Computed values

[DFT (r2SCAN)] CdRuPdIn [F-43m], on the lattice of MgRuPdIn: average DOS within approximately ±0.2 eV of the Fermi level = 0.405 states/eV per atom, average band velocity magnitude at E_F = 5.418 10⁵ m/s
[rVV10] HfPtSe3Te [P3m1], +1.5% biaxial strain in the (0001) plane: average DOS within approximately ±0.2 eV of the Fermi level = 0.185 states/eV per atom, strain energy E_s = 4.468 meV/atom, avg. in-plane stress (+ = tension) = 1.850 GPa
[DFT (LDA)] CaMgScIn [F-43m]: average DOS within approximately ±0.2 eV of the Fermi level = 0.669 states/eV per atom, average band velocity magnitude at E_F = 2.741 10⁵ m/s
[hybrid DFT (HSE06)] Ge5Si2C [Cmm2]: average DOS within approximately ±0.2 eV of the Fermi level = 0.031 states/eV per atom
[MS-B86bl] V2Mn [I4/mmm], -1.5% biaxial strain in the (110) plane: average DOS within approximately ±0.2 eV of the Fermi level = 0.478 states/eV per atom, average band velocity magnitude at E_F = 5.123 10⁵ m/s, strain energy E_s = 7.648 meV/atom, avg. in-plane stress (+ = tension) = -6.506 GPa
[vdW-DF-cx] TiWSe2Te2 [P-6m2]: average DOS within approximately ±0.2 eV of the Fermi level = 0.398 states/eV per atom
[hybrid DFT (HSE06)] NbRuRhGa [F-43m]: average DOS within approximately ±0.2 eV of the Fermi level = 0.829 states/eV per atom, average band velocity magnitude at E_F = 2.826 10⁵ m/s, elastic stiffness c11 = 87.38 GPa, elastic stiffness c12 = 319.8 GPa, elastic stiffness c44 = 96.62 GPa
[DFT (PBEsol)] Ba2AgCuAs2 [P-6m2]: average DOS within approximately ±0.2 eV of the Fermi level = 0.083 states/eV per atom, Hill-averaged shear modulus G_H = 33.18 GPa, VRH Young's modulus = 83.04 GPa, elastic stiffness c11 = 114.2 GPa, elastic stiffness c12 = 38.60 GPa, elastic stiffness c13 = 33.21 GPa